Simulation summary

| formula | case | theory | remark | result |
|---|---|---|---|---|
| hydroxylated m-ZrO$_2$($\bar{1}$11) slab carrying 4.5 bridging OH per nm² | reaction Mo(C6H6)2 → Mo(C6H6)* + C6H6, 1.33 nm² cell, gas at 10 Pa | transition-state theory on HSE06-D3(BJ)//r2SCAN+rVV10 | r2SCAN+rVV10 missed its lab check on sticking probabilities; a lower path may exist; from a constrained structure, not a true saddle; with estimated vibrations | activation energy for reaction out of the adsorbed state from the Arrhenius equation at 250 °C 2.24 eV; lg(k/s⁻¹) for the reaction starting from the adsorbed state, 250 °C -9.4 |
| gas-phase bond fission of ScF$_3$ yielding ScF$_2$ + F | - | PBE0-D3(BJ)//ωB97X-D3(BJ) | not checked against measurements | bond dissociation energy D_0 6.64 eV |